{"formula": "La-Rh-Au-In compound La₄RhAu₂In", "sg": "#166", "case": "at 4.5 GPa", "xc": "r2SCAN", "volume change [%]": -5.647}
{"formula": "ZrSn₃S₅Te₃", "sg": "#156", "case": "at 0.5 GPa", "xc": "r²SCAN+D3(BJ)", "volume change [%]": -1.736}
{"formula": "Ta₃Nb₄C₂N₅", "sg": "#160", "case": "at 4 GPa", "xc": "r2SCAN", "volume change [%]": -1.241}
{"formula": "Ga₇NP₃As₃", "sg": "#160", "case": "at 3 GPa", "xc": "r2SCAN", "volume change [%]": -3.222}
{"formula": "Sb₃Ga₃N₅As", "sg": "#156", "case": "at 3 GPa", "xc": "r²SCAN+D3(BJ)", "volume change [%]": -6.359}
{"formula": "Yb₂O₂S", "sg": "#164", "case": "at 12 GPa", "xc": "HSE06", "volume change [%]": -7.108}
{"formula": "C₃H₁₂AlN", "sg": "#160", "case": "at 1 GPa", "xc": "HSE06+D3", "remark": "doubtful: two programs disagree under rVV10", "volume change [%]": -7.967}
{"formula": "Sr₂CaPBi", "sg": "#123", "case": "at 3 GPa", "xc": "HSE06", "volume change [%]": -7.139}
{"formula": "α-KrF₂", "case": "at 4 GPa", "xc": "HSE06+D3", "volume change [%]": -19.79}
{"formula": "hafnium zirconium nitride (Hf₂ZrN₂)", "sg": "#160", "case": "at 5 GPa", "xc": "r2SCAN", "volume change [%]": -2.179}
{"formula": "La-Bi compound LaBi", "sg": "#123", "case": "at 3 GPa", "xc": "r2SCAN", "volume change [%]": -4.824}
{"formula": "Hf-Fe-Al compound HfFe₄Al₈", "sg": "#139", "case": "at 10 GPa", "xc": "PBEsol", "volume change [%]": -5.840}
{"formula": "ordered MoReS₃.₅Se₀.₅", "sg": "#156", "case": "at 1.5 GPa", "xc": "r²SCAN+D3(BJ)", "volume change [%]": -3.169}
{"formula": "tin tantalum molybdenum sulfide (SnTaMoS₆)", "sg": "#156", "case": "at 4.5 GPa", "xc": "r²SCAN+rVV10", "volume change [%]": -8.120}
{"formula": "scandium zirconium manganese antimonide (Sc₃Zr₃MnSb₂)", "sg": "#189", "case": "at 1 GPa", "xc": "PBEsol", "volume change [%]": -1.155}
{"formula": "Ir-Ni compound IrNi₅", "sg": "#189", "case": "at 8 GPa", "xc": "PBEsol", "volume change [%]": -2.982}
{"formula": "molybdenum chloride (MoCl₆)", "sg": "#162", "case": "at 2 GPa", "xc": "HSE06+D3", "volume change [%]": -14.69}
{"formula": "CePtPO", "sg": "P4/nmm", "case": "at 4 GPa", "xc": "r2SCAN", "volume change [%]": -3.369}
{"formula": "scandium indium tin selenide (Sc₃In₃SnSe₈)", "sg": "#166", "case": "at 4 GPa", "xc": "r2SCAN", "volume change [%]": -9.058}
{"formula": "barium aluminum oxide (Ba₂Al₂O₅)", "sg": "#123", "case": "at 20 GPa", "xc": "HSE06", "volume change [%]": -10.49}
{"formula": "silver copper chloride (AgCu₂Cl₄)", "sg": "#111", "case": "at 4 GPa", "xc": "r2SCAN", "volume change [%]": -11.52}
{"formula": "Ge5Si2", "sg": "R3m", "case": "at 3 GPa", "xc": "r2SCAN", "volume change [%]": -3.428}
{"formula": "Hf2GaC", "sg": "R3m", "case": "at 2 GPa", "xc": "r2SCAN", "volume change [%]": -1.327}
{"formula": "Fe-Ni compound Fe₄Ni₅", "sg": "#87", "case": "at 10 GPa", "xc": "PBEsol", "volume change [%]": -4.202}
{"formula": "1T-MoS₂", "case": "at 2 GPa", "xc": "r²SCAN+D3(BJ)", "volume change [%]": -3.695}
{"formula": "MnAgCu2", "sg": "R-3m", "case": "at 5 GPa", "xc": "r2SCAN", "volume change [%]": -3.677}
{"formula": "Cu-In-Sn compound Cu₄In₂Sn", "sg": "#166", "case": "at 6 GPa", "xc": "r2SCAN", "volume change [%]": -7.438}
{"formula": "lithium hafnium chloride (LiHf₂Cl₆)", "sg": "#162", "case": "at 0.5 GPa", "xc": "r2SCAN", "volume change [%]": -1.357}
{"formula": "ordered GaTe₀.₅S₀.₅", "sg": "#123", "case": "at 1 GPa", "xc": "r2SCAN", "volume change [%]": -1.511}
{"formula": "ordered Rb₀.₅K₀.₅CuC₂", "sg": "#115", "case": "at 6 GPa", "xc": "HSE06", "volume change [%]": -22.79}
{"formula": "Cr-Pd-Ag compound CrPd₂Ag", "sg": "#123", "case": "at 8 GPa", "xc": "PBEsol", "volume change [%]": -4.296}
{"formula": "TiNb₃S₄Se₄", "sg": "#156", "case": "at 6 GPa", "xc": "r²SCAN+D3(BJ)", "volume change [%]": -9.806}